First-principles data

RPBE//rev-vdW-DF2 run on (CH3)2NNH2* dissociation to CH3N(CH2)NH2* and H* on the Ru(0001) surface at a Cp precoverage of 1.9 nm⁻², 1.59 nm² cell (remark: the clean surface's cell may differ in width) finished: energy of the transition state less that on the clean surface, both relative to the gas = 0.80 eV
r²SCAN+rVV10//rev-vdW-DF2 run on reaction Ir(EtCp)(chd)* → Ir(chd)* + (EtCp)* on Ir(211) precovered with 1.6 (EtCp) per nm², 1.82 nm² cell, chd: 1,3-cyclohexadiene (remark: the same calculation in rev-vdW-DF2 missed its lab check on clean surfaces' barriers; the barrier may be far too high, as the path may not begin at the reactant's lowest pose; it binds differently on the clean surface) finished: energy of the transition state less that on the clean surface, both relative to the gas = 2.62 eV
optB88-vdW//rev-vdW-DF2 run on the reaction MoH2Cp2* → MoH2(cyclo[CCHCHCHCH])(Cp)* + H* on Mo(321) precovered with 1.8 (Cp) per nm², 1.67 nm² cell (remark: the same calculation in rev-vdW-DF2 missed its lab check on clean surfaces' barriers) finished: energy of the transition state less that on the clean surface, both relative to the gas = 1.32 eV
r²SCAN+rVV10//rev-vdW-DF2 run on the reaction Rh(CH2CHCHCH2)(Cp)* → Rh(cyclo[CCHCHCHCH])(CH2CHCHCH2)* + H* on Rh(211) precovered with 7.9 NH per nm², 1.78 nm² cell (remark: the same calculation in rev-vdW-DF2 missed its lab check on clean surfaces' barriers; the slab's lower magnetic state isn't used; it binds differently on the clean surface) finished: energy of the transition state less that on the clean surface, both relative to the gas = 3.14 eV